DFT results

Calculations on Be-doped rock-salt MgO (4 Be replacing Mg in 16 formula units) (one quasi-random cell, (001) film at +2% biaxial strain, space group P1, pseudocubic axes a ≤ b, single domain at 0 K and fixed strain) with LDA (remark: the same calculation in r2SCAN+rVV10 missed its lab check; r2SCAN+rVV10 misses the rise in permittivity seen in real (Be,Mg)O films) yield a ⟨ε_s⟩ of 10.2, an out-of-plane static κ of 8.88, an ε_s along a of 10.7, a total (electronic + ionic) dielectric constant along b of 11.1 and a static dielectric tensor component ε_cc of 8.91.
With LDA, we obtain for planar-constrained hexagonal h-GaN with 33.3% of the cations replaced by Sc (epitaxial constraint: wurtzite-phase (0001), biaxial strain -2%, single quasirandom configuration, Ga32Sc16N48) (remark: not checked against measurements) an energy difference from the wurtzite film, E − E_film(wurtzite) of 442.8 meV per formula unit.
With r2SCAN+rVV10, we obtain for monoclinic (P21/c) HfO2 with uncompensated vacancies on 3.12% of the O sites (clamped to the polar phase's (001) plane at 0% biaxial strain, in its own lowest orientation, Hf32O62 cell) a mass density of 10.259 g/cm^3 and an ω_eff of the polar phonons of 351 1/cm.
Calculations on an O atom (bonded to 1 In, 1 Ga and 1 Zn; 2.88 Å from the defect) at an O vacancy (charge +2; the missing O was bonded to 2 Ga and 1 Zn; nearest metals Ga at 1.9 Å, Zn at 1.9 Å, Ga at 2.0 Å, Zn at 3.2 Å and Zn at 3.3 Å) in amorphous InGaZnO4 cooled from the melt at 3 K/ps with LAK on r2SCAN geometries (remark: such values missed their lab check; a learned potential made the glass) yield a ¹⁷O NMR quadrupolar coupling parameter C_Q of 4.78 MHz.
Calculations on the reaction N-AlMe(OiPr)* + NH3 → N-Al(NH2)(OiPr)* + CH4 (co-reactant's ligand exchange; following N-H* + AlMe2(OiPr) → N-AlMe(OiPr)* + CH4; the grafted Al is bonded to one N and one NH2 of the surface) on AlN(10-10), with one NH2 on each top Al and one H on each top N (0.93 nm² cell) with RPBE//r2SCAN+rVV10 (remark: not checked against measurements) yield an energy of adsorption before reaction, with negative values for bound states of -0.02 eV, an E(separated products) − E(separated reactants) of -0.82 eV, a ΔE_rxn from the separated reactants to the separated products, at the most favourable site found of -1.05 eV, a reaction energy from separated reactants to adsorbed products, before desorption of -0.68 eV and a desorption energy of the volatile product of -0.14 eV.
Calculations on a free-standing ZrO2 slab (parent phase: polar orthorhombic Pca21, orientation: (001), cation layers: 6) (polar axis c, in-plane lattice relaxed, with areas as cut, with 1 × (OH⁻ added on the positive face and H⁺ added on the negative face) per 27 Å² cell) with one-shot HSE06 on r2SCAN+rVV10 orbitals and geometries (remark: this method missed its lab check; sensitive to the arrangement of H; the k-mesh can miss a band edge) yield an E_vac − E_VBM(bulk) at the positive polar surface of 7.46 eV and an ionisation energy I from bulk E_v at the surface with negative bound charge of 7.45 eV.
With rev-vdW-DF2, we obtain for S vacancy in freestanding monolayer 2H-WS2 (remark: such values missed their lab check) a (0/−1) defect level above the top of the valence band of 1.76 eV, a (0/−1) defect level below the bottom of the conduction band of 0.10 eV and a defect level ε(0/-1) with respect to the vacuum level of -4.17 eV.
With rev-vdW-DF2//r2SCAN+rVV10, we obtain for the reaction O-SiMe3* + Hf(NEtMe)4 → O-Hf(NEtMe)3* + SiMe3(NEtMe) (inhibitor's displacement; following O-H* + SiMe3(NMe2) → O-SiMe3* + HNMe2; the grafted Si is bonded to one O of the surface) on OH-terminated α-cristobalite SiO2(101), 4.9 single SiOH/nm² (1.63 nm² surface cell) (remark: not checked against measurements; a higher saddle may lie on the way; other bonds change too) an activation energy of the reverse reaction starting from the adsorbed products of 2.09 eV.
With r2SCAN-D4//ωB97X-D3(BJ), we obtain for gaseous CoCl2(OH2)⁺ (quintet, cation of: aquadichlorocobalt) (remark: the triplet is spin-contaminated, so the true gap may differ much) an E(triplet) − E(quintet) of 1.03 eV.
With RPBE, we obtain for Ti_6 on clean TiC(100) (lowest-energy structure found, unreacted with the surface) (remark: the same calculation in r2SCAN+rVV10 missed its lab check; a larger cell may hold a lower, longer shape; rests on an intact structure that is metastable against reacting with the surface) an energy gain per atom on clustering of isolated adatoms (positive if clustering is favourable) of 0.55 eV, an E_form per atom (vs. bulk metal) of 0.69 eV, a mean adsorption energy per atom relative to free atoms (positive = exothermic) of 4.12 eV, a fragmentation energy, N → 4 + 2 atoms, both fragments adsorbed of 0.84 eV and a fragmentation energy, N → 3 + 3 atoms, both fragments adsorbed of 0.68 eV.
Calculations on sphalerite-structure GaN:In (8.33 at.% of cations) (no applied stress, one SQS realization with cell contents Ga44In4N48) with r2SCAN+rVV10 yield a cell volume normalized per cation site of 23.23 Å^3.
Calculations on Ti_ad on free-standing ML h-BN with HSE06 (remark: the conduction band edge is a weakly bound state; such values missed their lab check) yield a (+2/+1) defect level below the bottom of the conduction band of 6.79 eV and a (+1/0) defect level below the bottom of the conduction band of 3.18 eV.
With PBE0-D3(BJ), we obtain for gaseous ScCp3 a shortest Sc-C bond length (center to ligand) of 2.517 Å, a longest Sc–C distance from central atom to ligand of 2.638 Å, an IAO atomic charge at the Sc center of 1.33 e and a QTAIM charge on the central Sc of 1.83 e.
Calculations on the electron-induced cleavage of a free Si2H5(NiPr2) molecule into neutral NiPr2, the Si2H5⁺ fragment ion and 2 outgoing electrons (parent molecule: (diisopropylamino)disilane) with ωB97M-V//ωB97X-D3(BJ) (remark: not checked against measurements) yield a reaction threshold energy from thermochemistry at 0 K of 11.18 eV.
Calculations on the gas-phase dissociation MoOClI → MoOI + Cl with r2SCAN-D4//ωB97X-D3(BJ) (remark: not checked against measurements) yield a ΔE_diss(0 K) of 4.49 eV.
With HSE06, we obtain for a freestanding β-phase ZrNCl monolayer with one Cl atom replaced by N (remark: such values missed their lab check) a (0/−2) defect level above the top of the valence band of 2.14 eV, a (0/−2) defect level below the bottom of the conduction band of 0.75 eV and a defect level ε(0/-2) with respect to the vacuum level of -5.29 eV.